{"formula": "AlBa4GaIr2", "sg": "Pm", "xc": "r2SCAN+SOC", "remark": "doubtful: it includes the strain energy of another functional's geometry", "energy of mixing from Ba2IrAl and Ba2IrGa in the R3m structure [meV/atom]": -1.033}